Calculated properties

Sr$_3$(BO$_3$)P in P6$_3$/mmc
functional: QSGW
theoretical band-gap energy: 4.07 eV

NiIr3 in I4/mmm, neutral Ir vacancy
functional: r2SCAN
total magnetic moment change ΔM upon vacancy formation: -0.73 Bohr magnetons

Cs$_8$Cd$_7$In$_8$MoF$_{48}$ in Cm
functional: r2SCAN
volume: 18.1 Å³ per atom

Ra2Sn in Pnma
functional: r2SCAN
net magnetization: 0.00 Bohr magnetons per atom

Cu2MgSiSeS3 in Cm
functional: r2SCAN+rVV10
E$_f$: -0.79 eV per atom

Hg$_7$Zn$_{24}$SnSe$_{32}$ in Cm
functional: HSEsol
volume: 23.9 Å³ per atom

MgZn$_2$O$_3$ in Cmc2$_1$, gap: HSE06
functional: the Bethe-Salpeter equation (on r2SCAN's bands)
E$_b$^BSE (lowest singlet exciton): 0.280 eV
splitting between the lowest singlet and the lowest bright exciton: 0.000 meV
energy of the first non-dark singlet exciton relative to the lowest singlet: 0.000 meV
total oscillator strength of the lowest bright exciton: 0.42 per nm³
oscillator strength of the first bright exciton along its strongest polarization direction: 1.3 per nm³
singlet–triplet energy gap ΔE$_{ST}$: 27.3 meV

Cd3BeS4 in I-42m
functional: r2SCAN+rVV10
elastic shear modulus: 24 GPa
modulus of elasticity: 64 GPa